Calculations on In impurity in cubic TiC (space group Fm-3m) (chemical potentials bounded by the elemental phases or spontaneous vacancy formation, competing compounds not considered) with r2SCAN meta-GGA (remark: this method missed its lab check) yield an equilibrium activation energy Q for diffusion via C vacancies in the Ti-rich limit, measured from its lowest-energy site of 3.01 eV and a C-rich equilibrium activation enthalpy of diffusion via V_C, with its most stable site as the zero of energy of 5.31 eV.
Calculations on the etch step (*Ge)SiCl3 + Cl(g) → *Ge• + SiCl4(g) (Cl• breaking the last Si-Ge back bond, from the Si side) on Ge(111) whose top-layer Ge atoms each carry one H (1.25 nm^2 surface supercell) with RPBE//r2SCAN+rVV10 (remark: not checked against measurements; without the halogen atom's spin-orbit coupling) yield an E_rxn at the best site found, isolated reactants to isolated products of -2.29 eV.
With RPBE on r2SCAN geometries, we obtain for manganese diffusing by the vacancy mechanism in orthorhombic IrSi (space group Pnma) (Ir-substitutional, in a pair with V_Ir, axes chosen so that c > a > b) (remark: not checked against measurements; activation energies built on it missed their lab check) a migration energy along [010] of 2.43 eV, an upper bound on the barrier to 3D long-range migration, E_m of 2.75 eV and a highest transition-state energy among the impurity hops, referenced to the ground-state impurity–vacancy complex of 2.43 eV.
Calculations on AlCl3 adsorbed on Al-terminated γ-TiAl(110) precovered with 4.4 N(CH3)2 per nm² (1.37 nm² cell) with optB88-vdW//rev-vdW-DF2 (remark: the same calculation in rev-vdW-DF2 missed its lab check on clean surfaces; the surface itself rearranges; the layer rearranges into a higher form than its reference, and a lower one may exist; it binds differently on the clean surface) yield an adsorption energy penalty vs. the clean surface (positive = weaker binding) of 0.84 eV.
Calculations on the reaction Co* + 2 F* + 2 Sn(acac)2(g) → Co vacancy + Co(acac)2(g) + 2 SnF(acac)(g) at a top Co atom (originally bonded to 5 F) on CoF2(110) surface (1.25 nm^2 surface supercell) with HSE06-D3(BJ)//r2SCAN+rVV10 (remark: r2SCAN+rVV10 missed its lab check on which materials etch; another spin state is close in energy) yield an overall energy of reaction per atom etched of 2.17 eV.
With ωB97M-V//r2SCAN+rVV10, we obtain for the ligand transfer F* + Si(CH3)4 → CH3* + SiF(CH3)3, which hands CH3 to the added Zr atom (originally bonded to 6 F) on β-ZrF4(100) with one extra ZrF4 unit (1.54 nm^2 surface supercell) (remark: r2SCAN+rVV10 missed its lab check on barriers; a lower path may exist) an activation energy E_a, referenced to the adsorbed state of 1.57 eV, an energy of the TS referenced to the separated reactants of 1.09 eV, a reverse reaction barrier with the products still adsorbed of 1.23 eV and an overall energy barrier, desorption included (largest energy rise from any state to any later state) of 1.57 eV.
With ωB97M-V//ωB97X-D3(BJ), we obtain for Cl⁺ fragment ion production via e⁻ + MoCl5(NiPr2) → MoCl4(NiPr2) + Cl⁺ + 2e⁻ in the gas phase (remark: not checked against measurements; spin-contaminated) an E_th (thermochemical, 0 K) of 13.88 eV.
With HSE06 on r2SCAN geometries, we obtain for an In atom (bonded to 6 O; 3.82 Å from the defect) at an O vacancy holding two H (charge 0; as two H on metals; the missing O was bonded to 1 In and 2 Ga; nearest metals Ga at 2.1 Å, In at 2.1 Å, Ga at 2.4 Å, Ga at 3.2 Å and In at 3.7 Å) in amorphous In-Ga-Zn oxide (In:Ga:Zn = 3:2:1) (remark: such values missed their lab check, which had only other elements; a learned potential made the glass) a ¹¹⁵In nuclear quadrupole coupling constant (C_Q) of -190 MHz.
Calculations on single Cd atom on freestanding 1T-HfS2 monolayer with two S vacancies at nearest sites on opposite faces with r2SCAN+rVV10 (remark: this method missed its lab check) yield an adsorption energy at the most stable site, relative to the isolated atom (positive = bound) of 1.19 eV, an energy at the top of the pass-through barrier, relative to the atom far from the sheet of 0.76 eV, an energy change on moving one Cd atom from the bulk to its most stable site of 0.14 eV, a transition-state energy for passing through the sheet, relative to bulk Cd of 2.08 eV, an energy at the most stable site relative to an adatom on the pristine sheet of -0.95 eV and an energy difference between the penetration transition state and an adatom on the pristine sheet, positive if the transition state is higher of 1.00 eV.
Calculations on a Ga atom (neighbours O at 1.84, 1.85 and 1.87 Å; H at 1.65 Å; nearest metal Ga at 2.98 Å; 1.65 Å from the defect) at an O vacancy holding two H (charge 0; as two H on metals; the missing O was bonded to 3 Ga; nearest metals Ga at 1.6 Å, Ga at 2.1 Å, Ga at 2.4 Å, In at 3.3 Å and Ga at 3.4 Å) in a-InGaO (In:Ga = 1:1) with LAK on r2SCAN geometries (remark: such values missed their lab check; a learned potential made the glass; includes a lasting rearrangement of the glass) yield a gallium-71 quadrupolar coupling C_Q of -15.2 MHz and an asymmetry parameter of the nuclear quadrupole interaction of 0.39.
With r2SCAN+rVV10, we obtain for SiH2(NEt2)2 adsorbed on bare Ta(110) (intact molecule, surface coverage 0.81 nm^-2) (remark: at best metastable, as a reacted form is lower in r2SCAN+rVV10) a net Bader charge of the adsorbate of -1.00 e and an adsorbate-induced work-function shift, Δφ of -1.52 eV.
With r2SCAN meta-GGA, we obtain for Al on Si's site next to Sn on Si's site in alpha-quartz SiO2 (space group P3221) (net spin 2 μB at charge +1 and 1 μB at charge 0, in a metastable form at charge 0) (remark: one charge would lose its carrier to a band; depends on the cell's size) a generalized coordinate change ΔQ, charge states +1/0 of 1.96 amu^½ Å and a maximum ionic displacement between the +1 and 0 charge states of 0.16 Å.
With r2SCAN with semicore states, we obtain for an O atom (bonded to 1 In and 4 Zn at 1.96 to 2.46 Å) in a-InZnO (In:Zn = 1:2) (undefected host, quenched structure no. 3) (remark: such values missed their lab check; a learned potential made the glass) a nuclear quadrupole coupling constant C_Q of ¹⁷O of 1.30 MHz.
With HSE06 hybrid DFT, we obtain for the F_O defect in a-In-Ga-Zn-O with a cation ratio of In:Ga:Zn = 1:2:1 (on a fourfold-coordinated O site with Zn (1.93, 1.94, 2.01 Å) and Ga (2.02 Å) neighbors in the pristine host) (remark: a learned potential made the glass; not checked against measurements; one site in one model) a Fermi level, counted upwards from the conduction band minimum, at which the ion takes two electrons and parts into a neutral O vacancy and a distant ion (charge +1) of 0.72 eV.
Calculations on the C_Si–F_C center in 4H-SiC (Si at the h site, C at the k site, total moment 0 μB for q = +3 and 1 μB for q = +2, metastable geometry for q = +3) with r2SCAN meta-GGA (remark: such barriers missed their lab check, and real ones can be far lower) yield an electron capture barrier from Marcus theory (initial charge state +3) of 2.50 eV, a classical barrier for hole capture at charge state +2 (configuration-coordinate diagram) of 0.01 eV and a Marcus activation energy for hole capture by the defect in charge state +2 of 0.02 eV.
Calculations on atomic O on C-precovered Rh(211) (5.6 C/nm²) (cell cross-section 1.07 nm^2) with r2SCAN+rVV10//rev-vdW-DF2 (remark: the same calculation in rev-vdW-DF2 missed its lab check on clean surfaces; the surface itself rearranges; the layer has a lower arrangement that the search missed; the slab's lower magnetic state isn't used) yield a ΔE_form (ref. H2O(g) and H2(g)) of 0.16 eV and an adsorption energy penalty vs. the clean surface (positive = weaker binding) of 0.05 eV.
Calculations on the aqueous first transition state for Si-N bond cleavage of Si(NHSiH3)(NH2)2-NH2, a Si3N4 cluster, by HF plus H3PO4 (3 further explicit waters, etchant at 1 mol/L, its parts already together, associative path; at this point: Si-O forms) with ωB97M-V/SMD//B3LYP-D4 yield a Wiberg bond index of the Si–N bond to the leaving group of 0.61, an intrinsic atomic orbital (IAO) charge on the Si center of 1.77 e, a charge of the departing N atom in the intrinsic atomic orbital basis of -0.79 e and a WBI(Si–O, forming) of 0.17.
With PBE0-D3(BJ)/SMD//B3LYP-D4, we obtain for the wet-etch step in which HCl in water breaks the Ge-O bond of the SiGe cluster model GeH(SiH3)2-OH (1 M pre-complexed etchant, +3 explicit H2O, associative route) (remark: this method missed its lab check) a Gibbs free energy barrier at 25 °C (largest rise from the reactants or any preceding minimum) of 18.1 kJ/mol and a log10(k_Eyring/s⁻¹) per bond at 25 °C with 1 mol/L pre-associated etchant of 9.6.
Calculations on an O atom (bonded to 2 Ga and 2 Zn; 3.04 Å from the defect) at interstitial H (charge -1; as H on metal; nearest metals Zn at 1.6 Å, Zn at 1.8 Å, Ga at 3.1 Å, Ga at 3.1 Å and Zn at 3.3 Å) in a-GaZnO (Ga:Zn = 1:1) with r2SCAN meta-GGA (remark: such values missed their lab check; a learned potential made the glass; usually not the lowest form at this charge) yield a nuclear quadrupole coupling constant C_Q of ¹⁷O of -2.95 MHz and an asymmetry parameter of the nuclear quadrupole interaction of 0.23.
Calculations on Mg on Si's site next to P on Si's site in beta-Si3N4 (space group P63/m) (charge 0, spin 1/2, about C1 symmetry, nucleus: Mg with 4 N at 1.92 to 2.00 Å, part of the defect, 2.0 Å from the atom with the most spin) with DD-PBE0 on HSE06 geometries yield a spin density integrated over the atom's Voronoi cell of -0.001 electrons.
With r2SCAN+rVV10, we obtain for the band of the C-H stretch of CH bonded to two C (one mode per cell) at the reacting site before the step C5H5* + H* → CpH (earlier: CpH dissociates at a bond to H) on clean Ru(0001) surface (supercell cross-section 1.0 nm²) (remark: such values missed their lab check in r2SCAN+rVV10) a ν̃_harm of 3032 1/cm, an anharmonic wavenumber ν̃_anh (Morse approximation) of 2894 1/cm and a harmonic frequency with H replaced by D of 2240 1/cm.
Calculations on a bilayer of PtSSe (Se-Pt-S from the bottom) on PtSSe (S-Pt-Se from the bottom) in AbC CaB stacking (sites lettered from the bottom, anions in capitals) with rev-vdW-DF2 (remark: not checked against measurements; sensitive to the choice of valence shells) yield an interlayer sliding energy measured from the AbC AbC registry of 92.57 meV per unit cell and a spacing of the atomic planes bounding the van der Waals gap of 3.737 Å.
With optB86b-vdW on r2SCAN geometries, we obtain for Ta_Si in orthorhombic Ni2Si (space group Pnma) (chemical potentials bounded by the elemental phases or spontaneous vacancy formation, competing compounds not considered) (remark: not checked against measurements) a defect formation energy of dissolved Ta, Ni-rich chemical potentials, bulk Ta reference of -0.05 eV and a defect formation energy of dissolved Ta, Si-rich chemical potentials, bulk Ta reference of 1.56 eV.
Calculations on the band of the O-H stretch of OH bonded to Ga (one mode per cell) at the reacting site before the step O-H* + O-SiMe2(NMe2)* → (O)2SiMe2* + HNMe2 (earlier: SiMe2(NMe2)2 binds at O-H and loses NMe2 as HNMe2) on a-InGaZnO4 (6.9 OH/nm²) (supercell cross-section 1.2 nm²) with rev-vdW-DF2 (remark: not checked against measurements; one small patch, and a learned potential made the glass) yield an infrared intensity per cell for polarization perpendicular to the surface of 1.4 km/mol.
With PBE0-D3(BJ)//ωB97X-D3(BJ), we obtain for the vapor-phase conversion of IrCl(CO)2 into IrH(CH3O)Cl(CO)2 via CH3OH oxidative addition (remark: the same calculation in ωB97M-V missed its lab check on activation energies) a H(TS) − H(separated reactants) at 298 K on the singlet (S = 0) surface of 33.3 kJ/mol.
With LAK on r2SCAN geometries, we obtain for a Ga atom (bonded to 4 O at 1.83 to 1.89 Å) in amorphous In-Ga oxide (In:Ga = 1:5) (defect-free, quenched sample 7) (remark: such values missed their lab check; a learned potential made the glass) a gallium-71 quadrupolar coupling C_Q of -15.0 MHz.
With binary-encounter-Bethe (BEB) theory on Hartree-Fock orbitals with an ωB97M-V threshold, we obtain for gaseous La(NH2)(NEtMe)2 (name: amidobis(ethylmethylamido)lanthanum) (remark: not checked against measurements) a maximum total electron ionization cross section σ_max of 29.3 Å² and an electron energy at the peak of the ionisation cross section of 74 eV.
Calculations on the transition state of the gas-phase protolysis Ru(C2H5)Cp(CO)2 + HBr → RuCpBr(CO)2 + C2H6 (step 2 of 2 on the singlet surface) with ωB97X-D3(BJ) yield an imaginary frequency magnitude of 79 1/cm, a ruthenium–hydrogen interatomic distance for the additional bond joining the reactants of 1.98 Å, a Ru-H Mayer bond order (extra bond between the reactants) of 0.16, a carbon–bromine interatomic distance for the additional bond joining the reactants of 2.68 Å, a C-Br Mayer bond order (extra bond between the reactants) of 0.22 and a sum of Hirshfeld charges on the atoms of the first reactant of 0.49 e.
With harmonic transition-state theory on r2SCAN+rVV10//rev-vdW-DF2, we obtain for the reaction Zr(CH3)2Cp2* → Zr(CH2)(CH3)Cp2* + H* on Si-terminated ZrSi2(021) (axes c < a < b) (remark: the same calculation in rev-vdW-DF2 missed its lab check on barriers) a log10 k_fwd (s⁻¹) at 200 °C of 6.2, a log10 k_fwd (s⁻¹) at 300 °C of 7.3, a log10 k_fwd (s⁻¹) at 400 °C of 8.0, a log10 k_b (s⁻¹ per site, unit coverages) at 300 °C of -1.9 and a base-10 logarithm of the reactive sticking coefficient at 300 °C of -0.1.
Calculations on the gas-phase dissociative ionization e⁻ + SnHEt3 → SnEt3⁺ + H + 2 e⁻ with CCSD(T)//ωB97X-D3(BJ) (remark: not checked against measurements) yield an E_th (thermochemical, 0 K) of 9.39 eV.
With G0W0@ωB97X-D3(BJ)//ωB97X-D3(BJ), we obtain for gaseous BCl2(OSiH3) (name: dichloro(siloxy)borane) a binding energy of occupied level 1, counted from the highest, with levels of like energy grouped of 11.8 eV, a binding energy of occupied level 2, counted from the highest, with levels of like energy grouped of 12.2 eV, a binding energy of occupied level 3, counted from the highest, with levels of like energy grouped of 12.4 eV, a binding energy of occupied level 4, counted from the highest, with levels of like energy grouped of 12.6 eV, a binding energy of occupied level 5, counted from the highest, with levels of like energy grouped of 12.7 eV and a binding energy of occupied level 6, counted from the highest, with levels of like energy grouped of 13.3 eV.
Calculations on extra O atom at an interstitial site near the amorphous Al2O3/amorphous In3GaZn2O8 interface (2.7 Å into the amorphous In3GaZn2O8 from interface 1, bonded to 1 In + 1 O + 1 Zn at charge +1, bonded to 2 Ga + 1 In at charge -2) with TASK (remark: one site in one model; a metastable level in HSE06; the glass itself may hold the carrier; the defect moves or rebonds away from this site; not converged with the cell's size; the same calculation in HSE06 missed its lab check) yield an ε(0/-1) − E_VBM, a-In3GaZn2O8 of 0.73 eV.